According to LAK, the (110) surface of NaC (I41/acd) (11.9 Å film) has a conduction band minimum below the vacuum level of 1.73 eV. According to r2SCAN meta-GGA, a Cl substitutional on Se (Cl_Se) (next to 1 Mo and 2 Ta) in a sheet of TaMoSe4 (1 out of 24) (remark: doubtful: it includes the strain energy of another functional's geometry) has an energy of substitution of -0.91 eV. At the DFT (PBEsol) level, Co8Si2VGe (Pm, no. 6) shows a near-Fermi-level density of states (DOS, window half-width ≈ 0.4 eV) of 0.950 states/eV per atom, a spin polarization P close to the Fermi level of -10.23 %, a maximum atom-resolved spin moment of 0.434 Bohr magnetons and a mixing energy relative to Co4SiGe and Co4SiV in the Pmc21 structure of -5.927 meV per atom. At the DFT-LDA level, a sheet of cadmium(II) iodide (R3m, no. 160) (3 ML) shows an ionisation energy of 6.42 eV. At the r²SCAN+rVV10 level, a sheet of WMoO6 (Pmn2_1, no. 31) (3 ML) (remark: doubtful) shows a conduction band minimum below the vacuum level of 6.85 eV. At the DFT (PBE) level, NaMgAs (001) (P4/nmm, no. 129) (14.4 Å thick layer) shows an ionisation energy of 3.00 eV. According to DFT (PBEsol), a Si substitutional on Ga (Si_Ga) in GaAl3As4 (P1, no. 1) (1 out of 4) has a lattice parameter a of 4.005 angstrom, a b-axis lattice constant of 6.935 angstrom, a lattice parameter c of 6.954 angstrom, a mean dopant-site bond length (CN = 4) of 2.401 angstrom and a relative variation of the volume per atom of -0.541 %. According to DFT (PBEsol), FePd2Ni4 (C2/m, no. 12) has a near-Fermi-level density of states (DOS, window half-width ≈ 0.2 eV) of 1.233 states/eV per atom, a spin polarization P close to the Fermi level of -73.53 % and a maximum atom-resolved spin moment of 2.910 Bohr magnetons. According to DFT (PBEsol), SiGe2N4 (010) (P2_1/m, no. 11) (7.6 Å thick layer) has a mean NN distance of 1.742 angstrom, a film thickness measured between the outermost atomic centers of 6.667 angstrom and a smallest interatomic separation of 1.622 angstrom. According to DFT (PBEsol), a neutral Si-site vacancy (V_Si) (site 2 of 2) in SnSi3O8 (C2/m, no. 12) (48-atom supercell) (remark: doubtful: the moment doesn't fit the electron count, so bands are partly filled on this k-mesh) has a computed maximum gap around the Fermi energy of 3.300 eV and a computed highest occupied to lowest unoccupied eigenvalue gap of 0.000 eV. At the PET-OMAD-S (machine-learned potential) level, the (11-20) surface of AlGaMgO4 (R3m) (7.9 Å film) shows a surface formation energy of 1.03 J/m^2. According to HSE06@PBE, α-gallium(III) oxide has a computed minimum direct band gap of 4.174 eV. When it is measured, the smallest direct gap is 5.3 eV (α (corundum)). At the DFT (PBE) level, MnFe2 (0001) (P-3m1, no. 164) (7.1 Å thick layer) (remark: doubtful: it includes the strain energy of another functional's geometry) shows a surface formation energy of 3.04 J/m^2. At the MACE-MPA-0 (machine-learned potential) level, a neutral Te-on-Se antisite (Te_Se) (site 1 of 3) in a sheet of InSb3Se3Te3 (20-atom supercell, elemental reference states) shows a defect formation energy of 0.30 eV. At the SCAN level, zincblende aluminum antimonide (110) (4.4 Å thick layer) shows a surface formation energy of 0.57 J/m^2. According to GFN1-xTB (tight binding), CSi7 (Amm2, no. 38) has a near-Fermi-level density of states (DOS, window half-width ≈ 0.4 eV) of 0.189 states/eV per atom. According to DFT (PBEsol), BaSrZr2O6 (I-42m, no. 121) (remark: doubtful) has a reciprocal of the direction-averaged inverse hole effective mass of 1.496 m_e. According to DFT (PBEsol), BaSrSnPbO6 (F-43m, no. 216) has a calculated density of 7.407 g/cm^3, a mean NN distance of 2.231 angstrom, a lattice parameter a of 8.340 angstrom, a mean bond length at the Ba site for 12-fold coordination of 2.949 angstrom and a mean bond length at the Sr site for 12-fold coordination of 2.949 angstrom. According to LDA (VWN), titanium monosilicide (100) (Cmmm, no. 65) (7.3 Å thick layer) has a near-Fermi-level density of states (DOS, window half-width ≈ 0.2 eV) of 0.749 states/eV per atom. At the DFT (PBE) level, an In substitutional on Hg (In_Hg) in potarite (PdHg) (1 out of 16) (remark: doubtful) shows an energy of substitution of -0.65 eV. At the RPBE level, Hf2CrN3 (10-10) (P-3m1, no. 164) (5.5 Å thick layer) shows a near-Fermi-level density of states (DOS, window half-width ≈ 0.2 eV) of 0.329 states/eV per atom, a spin polarization P close to the Fermi level of 33.95 % and a maximum atom-resolved spin moment of 1.069 Bohr magnetons. According to PBEsol+D3(BJ), an Ag substitutional on Mg (Ag_Mg) (site 3 of 3) in MgZnO2 (P3m1, no. 156) (doped with 11.1% silver) has a M_tot per cell of 1 Bohr magnetons and a maximum atom-resolved spin moment of 0.312 Bohr magnetons. According to rev-vdW-DF2, Nb2W2Se5Te3 (P3m1, no. 156) has a near-Fermi-level density of states (DOS, window half-width ≈ 0.4 eV) of 0.441 states/eV per atom. According to r²SCAN0, CsKTl2O2 (P-1, no. 2) (remark: doubtful: it includes the strain energy of another functional's geometry) has a mixing energy relative to KTlO and CsTlO in the C2/m structure of 14.88 meV per atom. According to DFT-LDA, Bi substituting for Mg (next to 4 S) in Cd2Mg2S3Se (Pmm2) (25% Bi) has a lattice parameter a of 4.128 angstrom, a b-axis lattice constant of 4.146 angstrom, a lattice parameter c of 11.59 angstrom, a mean dopant-site bond length (CN = 4) of 2.791 angstrom and a relative variation of the volume per atom of 4.316 %. At the vdW-DF-cx level, SnSi2CGe2 (010) (Imm2, no. 44) (3.8 Å thick layer) shows a computed energy gap of 0.00 eV. According to RPBE, CsTiI3 (Pm-3m, no. 221) (remark: doubtful: it includes the strain energy of another functional's geometry) has an E_f of -0.90 eV per atom. According to DFT-LDA, a sheet of HfSSe (P3m1, no. 156) (1-layer slab) has a computed energy gap of 0.66 eV. According to DFT (PBE), Zn substituting for Ga (4-fold site) in Ga3Te4 (Fd-3m) (8.33% Zn) has a near-Fermi-level density of states (DOS, window half-width ≈ 0.4 eV) of 0.304 states/eV per atom. At the r2SCAN meta-GGA level, Zn substituting for Cu in Au3Cu (Pm-3m) (1 in 8) shows an energy of substitution of -0.44 eV. According to DFT (PBEsol), substitutional F (F_C) in a sheet of carbon (1 out of 32) has a lattice parameter a of 2.459 angstrom, a thickness d from the bottommost to the topmost atom of 2.005 angstrom, a mean dopant-site bond length (CN = 3) of 2.018 angstrom and a relative variation of the area per atom of -2.216 %. According to WC, InAlSbBi (R3m, no. 160) has a computed energy gap of 0.00 eV.